Calculations on the etch step *Ir + *OH + HBr(g) → *Ir-Br + H2O(g) (HBr turning OH into H2O; once the site has reacted with 1 HBr) on O(2×2)/Ir(111), ¼ ML in fcc sites (1.02 nm² cell) with r²SCAN+rVV10 (remark: not checked against measurements; a higher saddle may lie on the way; no saddle was found; the barrier from the intact adsorbed state is unknown; the reference surface relaxed to a lower form) yield an overall barrier (largest rise from any state to a later one, desorption included) of 0.68 eV.
With one-shot HSE06 on r²SCAN+rVV10 orbitals and geometries, we obtain for a free-standing (001) film of 6 cation layers cut from polar orthorhombic (Pca21) Hf0.5Zr0.5O2 (polar axis c, Hf and Zr in alternate planes, with 2 × (O added as a peroxide) on each face per 26 Å² cell, faces named by its polarization as cut) (remark: not checked against measurements; the film left that phase as it relaxed, and what it became depends on the search; the k-mesh can miss a band edge) an ionisation energy (polarization's positive face) of 8.50 eV and an electron affinity (polarization's positive face) of 3.79 eV.
With r²SCAN-D4//ωB97X-D3(BJ), we obtain for the gas-phase dissociative electron attachment e⁻ + ScCl2(OSiMe3) → ScCl2⁻ + OSiMe3 (remark: not checked against measurements) a thermochemical threshold energy at 0 K of 4.31 eV.
With PBEsol on HSE06 geometries, we obtain for manganese incorporated on the silicon sublattice (Mn_Si) in sinoite (disilicon dinitride oxide) (charge -1, spin 2, about C1 symmetry, nucleus: N with 2 Si at 1.67 Å and 1 Mn at 1.96 Å, 1.96 Å from the atom with the most spin) an isotropic ¹⁴N hyperfine coupling a of 3.81 MHz, an axial ¹⁴N hyperfine coupling b (A∥ = a + 2b) of 0.58 MHz, a quadrupole coupling eQVzz/h of ¹⁴N of -1.30 MHz and a net spin on the atom (in its Voronoi cell) of 0.104 electrons.
Calculations on an O atom (bonded to 1 Ga and 2 Zn; 2.85 Å from the defect) at an O vacancy (charge +2; the missing O was bonded to 4 Zn; nearest metals Zn at 2.1 Å, Zn at 2.4 Å, Zn at 2.6 Å, Zn at 3.0 Å and Ga at 3.2 Å) in amorphous Ga-Zn mixed oxide with a molar Ga-to-Zn ratio of 1:5 with LAK on r²SCAN geometries (remark: such values missed their lab check; a learned potential made the glass; includes a lasting rearrangement of the glass) yield a quadrupole coupling C_Q of ¹⁷O of 5.20 MHz.
With PBEsol on r²SCAN geometries, we obtain for the recoil ejection of Br from the surface of a-HfO2 dosed with 7.5 HBr per nm², starting from the bare surface (kick along the outward normal to the Br atom, which has no covalent bonds to the surface and lies 2.23 Å below the highest atom, 1.19 nm² cell at 0 K) (remark: not checked against measurements; it's an ion on the surface but leaves neutral, so this includes moving an electron; a learned potential made the glass) a frozen-atom removal energy (to take neutral Br far away with every atom frozen) of 5.03 eV.
With DFT (r2SCAN), we obtain for gallium incorporated on the germanium sublattice adjacent to silicon incorporated on the germanium sublattice (Ga_Ge–Si_Ge) in rutile germanium oxide (P4_2/mnm, No. 136) (charge -1) (remark: such values missed their lab check) an initial-state O 1s binding-energy shift from the perfect crystal (mean over 2 atoms 1.2 Å from the defect's centre) of -0.95 eV, an initial-state O 1s binding-energy shift from the perfect crystal (mean over 2 atoms 2.3 Å from the defect's centre) of -0.44 eV, an initial-state O 1s binding-energy shift from the perfect crystal (mean over 2 atoms 2.4 Å from the defect's centre) of -0.67 eV, an initial-state O 1s binding-energy shift from the perfect crystal (mean over 2 atoms 3.0 Å from the defect's centre) of -0.36 eV, an initial-state O 1s binding-energy shift from the perfect crystal (mean over 2 atoms 3.2 Å from the defect's centre) of -0.85 eV and an initial-state O 1s binding-energy shift from the perfect crystal (mean over 2 atoms 3.6 Å from the defect's centre) of -0.24 eV.
Calculations on titanium incorporated on the gallium sublattice adjacent to zinc incorporated on the gallium sublattice (Ti_Ga–Zn_Ga) in β-gallia (charge +1, spin 1/2, on the Ga site with 4 O at a mean 1.84 Å and the Ga site with 6 O at a mean 2.00 Å, about C1 symmetry, nucleus: Ga with 4 O at 1.81 to 1.91 Å, 1.91 Å from the atom with the most spin) with r²SCAN on HSE06 geometries (remark: the isotropic part lacks core polarization; in a test radical the isotropic part was over 25% off the all-electron value) yield an isotropic ⁶⁹Ga hyperfine coupling a of -64.6 MHz and an axial ⁶⁹Ga hyperfine coupling b (A∥ = a + 2b) of -1.27 MHz.
With hybrid DFT (HSE06), we obtain for gold at an interstitial site (Au_i) in MgZnO2 (Pmc2_1, No. 26) (an ordered alloy) a distance from the Au atom to its nearest neighbour, O (charge +2) of 1.97 Å and a distance from the Au atom to its nearest neighbour, O (charge +1) of 1.96 Å.
With r²SCAN+rVV10, we obtain for the band of the Si-O stretch of OH bonded to Si (mixed with the motion of the slab's own bonds; bend of OH bonded to Si; the lower in wavenumber of 2 such; 2 modes per cell) at the reacting site after the step Mg-O-H* + HfCl4 → Mg-O-HfCl3* + HCl (earlier: MgCp2 binds at O-H and loses Cp as CpH, then H2O replaces the grafted group's Cp with OH, releasing CpH) on α-cristobalite SiO2(101) with a single-silanol density of 4.9 nm⁻² (1.6 nm² cell) (remark: not checked against measurements; the product may have lower forms) an infrared intensity (per cell, field normal to the surface) of 140 km/mol.
Calculations on the reaction of NbCl5 with CH3CH2OH to form Nb(CH3CH2O)Cl4 and HCl in the gas phase with transition-state theory with Eckart tunneling on PW6B95-D3(BJ)//ωB97X-D3(BJ) (remark: the same calculation in ωB97M-V missed its lab check on rates; overstated, as the saddle lies below the reactants) yield a log10 of the rate constant in cm³ molecule⁻¹ s⁻¹ (100 °C, high-pressure limit) of -14.3, a log10 of the rate constant in cm³ molecule⁻¹ s⁻¹ (200 °C, high-pressure limit) of -14.4, a log10 of the rate constant in cm³ molecule⁻¹ s⁻¹ (300 °C, high-pressure limit) of -14.4 and a log10 of the rate constant in cm³ molecule⁻¹ s⁻¹ (400 °C, high-pressure limit) of -14.3.
With DD-r²SCAN, we obtain for N on Si's site next to Sn on Si's site in diamond cubic Si (Fd-3m) (net spin 0 μB at charge +1 and 1 μB at charge 0) (remark: such values missed their lab check) a vertical emission energy if radiative (electron capture at charge +1) of 0.40 eV, a vertical photoionization energy (electron release from charge 0) of 0.87 eV, a vertical emission energy if radiative (hole capture at charge 0) of 0.28 eV and a vertical photoionization energy (hole release from charge +1) of 0.75 eV.
Calculations on one Br atom on free-standing graphene with a Stone-Wales defect with r²SCAN+rVV10 (remark: r2SCAN+rVV10 missed the one such barrier measured; bonds of the sheet break open) yield an energy relative to the free atom (at the transition state for passing through) of 6.54 eV, an energy relative to ½ Br2 (at the transition state for passing through) of 7.69 eV and an energy relative to an adatom on the pristine sheet (at the transition state for passing through) of 7.28 eV.
Calculations on the ligand transfer F* + B(CH3)3 → CH3* + BF(CH3)2, which hands CH3 to a top Al atom (originally bonded to 5 F) on α-AlF3(01-12), five-coordinated site (1.92 nm² cell) with HSE06-D3(BJ)//r²SCAN+rVV10 (remark: r2SCAN+rVV10 missed its lab check on barriers) yield an activation barrier (from the adsorbed state) of 0.67 eV, a transition-state energy (relative to the separated reactants) of 0.04 eV, a reverse barrier (from the adsorbed products) of 0.08 eV and an overall barrier (largest rise from any state to a later one, desorption included) of 1.84 eV.
With DLPNO-CCSD(T)/CBS//B3LYP-D4 plus ωB97M-V/SMD solvation, we obtain for aqueous Si-Br hydrolysis on post-halogen-etch Si (Si(SiH3)3-Br cluster) with H3O⁺ as the acid (no further explicit waters, etchant at 1 mol/L, direct path with no adduct) (remark: this method missed its lab check; the change with temperature is unreliable; with so few waters the barrier may be far off) a log10 of the Eyring rate per bond in s⁻¹ (80 °C, 1 mol/L of etchant) of -19.8 and a log10 of the Eyring rate per bond in s⁻¹ (160 °C, 1 mol/L of etchant) of -15.0.
With r²SCAN+rVV10, we obtain for the etch step (*C)3CH + H2O(g) + H2O(g) → (*C)3C(OH) + H2(g) + H2O(g) (H2O replacing H, with a second H2O as the proton's relay) on H-terminated diamond(111) with a single H on every uppermost C atom (0.88 nm² cell) a zero-point correction to the reaction energy (from the separated reactants to the separated products) of -0.21 eV.
Calculations on Pd/W(100) (single adatom) with transition-state theory on PBEsol with r²SCAN+rVV10's prefactor (remark: the same calculation in r2SCAN+rVV10 missed its lab check on barriers) yield a rate per path of hopping in the easiest direction (25 °C) of 0.085 s⁻¹, a rate per path of hopping in the easiest direction (100 °C) of 41 s⁻¹, a rate per path of hopping in the easiest direction (250 °C) of 47000 s⁻¹ and a rate per path of hopping in the easiest direction (400 °C) of 2.3e+06 s⁻¹.
With DFT (PBEsol), we obtain for interstitial oxygen at the coincidence interface joining Si-terminated CoSi2(111) and N-terminated WC-type TaN(0001) (one solute atom per 0.86 nm², matched at 7:12 surface cells, rotated by 10.9°, TaN strained by -2.2% and -2.2%) (remark: the same calculation in r2SCAN missed its lab check; an idealized interface, with no sites tried inside the TaN; a lower structure may exist; the clean interface may be only metastable; the fracture surfaces are metastable; a lower, rearranged form isn't counted; the conductor would break within itself first) a Rice-Wang change in the work of separation per solute atom (negative if embrittling) (solute on the CoSi2 fracture surface) of 0.16 eV.
With DFT (r2SCAN), we obtain for an In atom (bonded to 6 O; 2.42 Å from the defect) at an O vacancy (charge +2; the missing O was bonded to 3 In; nearest metals In at 2.0 Å, In at 2.3 Å, In at 2.4 Å, Ga at 3.1 Å and Ga at 3.4 Å) in amorphous In-Ga-Zn oxide (In:Ga:Zn = 3:2:1) (remark: not checked against measurements; a learned potential made the glass; without the cell's charged background, about 0.2 eV higher per unit of positive charge; with the core hole its sign may differ) an initial-state In 1s binding-energy shift (relative to its element's mean in the defect-free film) of 0.33 eV and an initial-state In 1s binding-energy shift (relative to the same atom without the defect) of 0.32 eV.
Calculations on an In atom (bonded to 4 O and 1 H; to 5 O without the defect; 2.00 Å from the defect) at an O vacancy holding one H (charge +1; as H on metal; the missing O was bonded to 2 In and 1 Zn; nearest metals Zn at 1.9 Å, In at 2.2 Å, In at 2.5 Å, Zn at 3.2 Å and In at 3.2 Å) in amorphous In-Zn mixed oxide with a molar In-to-Zn ratio of 5:1 with LAK on r²SCAN geometries (remark: such values missed their lab check, which had only other elements; a learned potential made the glass) yield a quadrupole coupling C_Q of ¹¹⁵In of -200 MHz.
With BEEF-vdW on rescaled rev-vdW-DF2 geometries, we obtain for Cl out-diffusion at the Si/Ti-terminated Ti5Si3(0001) surface (2.1 Cl atoms/nm², from its most stable site up to 2.15 Å deep to that on the surface) (remark: not checked against measurements; run without spin, though it may be magnetic) an overall barrier (without zero-point energy) of 1.66 eV.
Calculations on an O atom (bonded to 3 Ga; 2.71 Å from the defect) at an O vacancy holding one H (charge -1; as H on metal; the missing O was bonded to 3 Ga; nearest metals Ga at 1.8 Å, Ga at 1.8 Å, Ga at 1.9 Å, Zn at 3.6 Å and Ga at 3.6 Å) in amorphous Ga-Zn oxide (Ga:Zn = 5:1) with DFT (r2SCAN) (remark: such values missed their lab check; a learned potential made the glass; metals trap two of the electrons) yield a quadrupole coupling C_Q of ¹⁷O of 5.22 MHz and a field-gradient asymmetry η of 0.27.
With DFT (r2SCAN), we obtain for the Σ = 5 (310) symmetric tilt boundary about [001] in fcc copper decorated with substitutional aluminum (one Al atom per 0.20 nm² of boundary, pulled along its normal at 0 K with the lateral lattice held, 40-site bicrystal 3.6 Å across at its narrowest with boundaries 12 Å apart, strain counted from the clean bicrystal's length) a distance between the Al-Cu neighbours that the load stretches most (at the highest stress) of 4.30 Å, a radius of the largest void, to the nearest nucleus (at the highest stress) of 2.3 Å and a largest lateral slip between neighbouring atoms (at the highest stress) of 0.7 Å.
With r²SCAN+rVV10, we obtain for a polar o-phase (Pca21) ZrO2 (011) film with 12 layers of metal ions and vacuum on both sides (polar axis c, with 1 × (OH⁻ added on the positive face and H⁺ added on the negative face) per 38 Å² cell) (remark: not checked against measurements; the bare film is only metastable; sensitive to the arrangement of H) a change in ionisation energy from the bare film (from the bulk band edge, mean of both faces) of 0.20 eV.